* K₂ThBr₄Cl₂ (C2/m): HSE theoretical Eg (direct) 5.38 eV, theoretical Eg^SOC 5.33 eV, theoretical lowest direct bandgap including spin-orbit interaction 5.33 eV
* Pa(PO₄)F₂ (Pmmn): HSE theoretical Eg (direct) 5.21 eV, theoretical Eg^SOC 5.11 eV, theoretical lowest direct bandgap including spin-orbit interaction 5.11 eV
* La-Nb-Rh-Bi compound LaNbRh₂Bi₂ (Pmn2₁): HSE theoretical Eg (direct) 1.16 eV, theoretical Eg^SOC 0.95 eV, theoretical lowest direct bandgap including spin-orbit interaction 1.04 eV
* C₂H₅KN₃O₃PS₂ (P1̄): HSE theoretical Eg (direct) 4.79 eV, theoretical Eg^SOC 4.70 eV
* SrCaLaSbO₆ (P1̄): r²SCAN theoretical Eg (direct) 4.62 eV, theoretical Eg^SOC 4.32 eV
* Cs₂La₂PaSe₆ (cesium lanthanum protactinium selenide) (C2/m): r2SCAN+rVV10 theoretical Eg (direct) 0.88 eV, theoretical Eg^SOC 0.69 eV
* VSbO₄ (I4₁md): HSE theoretical Eg (direct) 2.31 eV, theoretical Eg^SOC 1.69 eV
* HoBe₃As₃ (holmium beryllium arsenide) (R3̄): HSE (remark: 4f levels left out) theoretical Eg (direct) 1.51 eV
* TlPuHF₆ (P1): HSE theoretical Eg (direct) 3.09 eV
* Nb3SICl6 (P3m1): HSE theoretical Eg (direct) 1.68 eV, theoretical Eg^SOC 1.68 eV, theoretical lowest direct bandgap including spin-orbit interaction 1.68 eV
* CsTl2Zn2Cl7 (R32): HSE theoretical Eg (direct) 4.93 eV, theoretical Eg^SOC 4.56 eV, theoretical lowest direct bandgap including spin-orbit interaction 4.66 eV
* Mn8O13F3 (Pm): HSE theoretical Eg (direct) 0.85 eV
* YbCd₂Sb₂ (ytterbium cadmium antimonide) (P3̄m1): HSE theoretical Eg (direct) 0.71 eV, theoretical Eg^SOC 0.22 eV, theoretical lowest direct bandgap including spin-orbit interaction 0.49 eV
* GaBr (gallium bromide) (C2/m): HSE theoretical Eg (direct) 1.46 eV, theoretical Eg^SOC 1.16 eV
* NbO₂ (niobium oxide) (Pbca): HSE theoretical Eg (direct) 0.33 eV
* Ga2O3 (Pbcn): HSE theoretical Eg (direct) 4.46 eV, theoretical Eg^SOC 4.30 eV [lab value: Ga2O3 (C2/m): band gap = 4.9 eV (bulk); Ga2O3 (β, C2/m): smallest direct gap = 4.9 eV (ARPES)]